Calculated properties

Calculations on a (100)-oriented surface of paramontroseite VO2 (9.3 Å slab) with SevenNet-0 (machine-learned potential) yield a surface energy of 0.55 J/m2.
With HSE, we obtain for a (001)-oriented surface of TiRh2 (space group Pnma) (15.6 Å slab) (remark: doubtful: it includes the strain energy of another functional's geometry) a surface energy of 2.38 J/m2.
Calculations on a (001)-oriented surface of Zr2O (space group P42/mnm) (4.9 Å slab) with LDA (remark: doubtful: it includes the strain energy of another functional's geometry) yield a surface energy of 1.96 J/m2.
With PET-OMat-S (machine-learned potential), we obtain for a (100)-oriented surface of In4AlP3Sb2 (space group I-4m2) (4.3 Å slab) a surface energy of 0.41 J/m2.
Calculations on the (110) surface of Ti2W (space group I4/mmm) (13.5 Å film) with SevenNet-l3i5 (machine-learned potential) yield a surface energy of 1.83 J/m2.
With HISS, we obtain for a (10-11)-oriented surface of YAgSSe (space group R-3m) (11.2 Å slab) (remark: doubtful: it includes the strain energy of another functional's geometry) a surface energy of 0.86 J/m2.
With PET-OMAD-S (machine-learned potential), we obtain for a (010)-oriented surface of La4RuAu (space group C2/c) (12.7 Å slab) a surface energy of 0.56 J/m2.
Calculations on a (001)-oriented surface of AlSiP3 (space group Pnma) (9.1 Å slab) with r²SCAN yield a surface energy of 0.75 J/m2.
With PBEsol+U, we obtain for a (010)-oriented surface of AgCoF4 (space group Cmmm) (3.6 Å slab) (remark: not the ground state) a surface energy of 0.27 J/m2.
Calculations on a (010)-oriented surface of Cd3HgSe4 (space group Pmc21) (14.9 Å slab) with HSE yield a surface energy of 0.22 J/m2.
With LDA, we obtain for the (11-20) surface of CdInAsS (space group R3m) (10.6 Å film) (remark: doubtful: it includes the strain energy of another functional's geometry) a surface energy of 0.55 J/m2.
With HSE, we obtain for a (11-20)-oriented surface of IrRhZn4Si2 (space group P-6m2) (4.0 Å slab) (remark: doubtful: it includes the strain energy of another functional's geometry) a surface energy of 1.61 J/m2.
Calculations on a (11-20)-oriented surface of LiBaAlF6 (space group P312) (5.1 Å slab) with PET-MAD-S 1.6 (machine-learned potential) yield a surface energy of 0.57 J/m2.
With PET-MAD-S 1.6 (machine-learned potential), we obtain for the (100) surface of MgAgCu2 (space group I4/mmm) (7.7 Å film) a surface energy of 1.23 J/m2.
Calculations on a (110)-oriented surface of SrYAgSSe2 (space group Cmcm) (3.9 Å slab) with MS1 (remark: doubtful: it includes the strain energy of another functional's geometry) yield a surface energy of 0.65 J/m2.
With GGA-PBEsol, we obtain for a (110)-oriented surface of Mg4ScRh5 (space group P4/mmm) (8.8 Å slab) a surface energy of 1.77 J/m2.
With vdW-DF3-opt1, we obtain for the (110) surface of RuRhAlSi (space group F-43m) (8.3 Å film) (remark: doubtful: it includes the strain energy of another functional's geometry) a surface energy of 1.83 J/m2.
Calculations on a (101)-oriented surface of Zr4AuGe (space group P4/mcc) (6.3 Å slab) with LDA (remark: doubtful: it includes the strain energy of another functional's geometry) yield a surface energy of 2.05 J/m2.
Calculations on a (001)-oriented surface of AgInBi (space group Immm) (11.7 Å slab) with GGA-PBEsol yield a surface energy of 0.77 J/m2.
With LDA, we obtain for a (001)-oriented surface of NaCrF6 (space group Fm-3m) (12.2 Å slab) (remark: doubtful: it includes the strain energy of another functional's geometry) a surface energy of 0.14 J/m2.
With MACE-MPA-0 (machine-learned potential), we obtain for a (110)-oriented surface of Ba2FeBiO6 (space group Fm-3m) (5.8 Å slab) (remark: not the ground state) a surface energy of 0.98 J/m2.
With SevenNet-0 (machine-learned potential), we obtain for a (100)-oriented surface of AgZnPO4 (space group I-4) (5.1 Å slab) a surface energy of 0.46 J/m2.
Calculations on a (111)-oriented surface of Rb2RuI6 (space group Fm-3m) (12.7 Å slab) with r2SCAN+rVV10 (remark: doubtful: it includes the strain energy of another functional's geometry) yield a surface energy of 0.15 J/m2.
Calculations on a (11-20)-oriented surface of CaYPt4In2 (space group P-6m2) (11.3 Å slab) with HSE (remark: doubtful: it includes the strain energy of another functional's geometry) yield a surface energy of 1.14 J/m2.